Computed values

TiHfPb2O6 (I4mm) ((100)-plane biaxial strain: -1%) was studied in RPBE, where its reciprocal of the direction-averaged inverse hole effective mass equals 0.515 m₀.
Within DFT-PBEsol, RuO2 (P4_2/mnm) (biaxially strained by +2.4% in the (001) plane, cell otherwise fixed) is found to have an average nearest-neighbor distance ⟨dNN⟩ of 1.976 Å, a shortest Ru–neighbor distance in the first coordination shell of 1.976 Å and a largest Ru–ligand distance in the first coordination shell of 1.995 Å.